First-principles data

tetragonal scheelite BiVO₄ in #88, -1.5% uniaxial strain along [110] by DFT-PBEsol -> c-axis lattice parameter 11.63 Å, ρ 7.151 g/cm^3, avg. NN distance rNN 1.837 Å, shortest bond length from Bi to its first coordination sphere 2.396 Å, longest Bi bond length in the first coordination shell 2.465 Å, avg. transverse strain εT 0.521 %; vs experimental value: unstrained BiVO4 (pucherite, Pbcn): density 6.57 g/cm³ (calculated from X-ray cell); unstrained BiVO4 (tetragonal scheelite type, I41/a): a = 5.147, c = 11.722 Å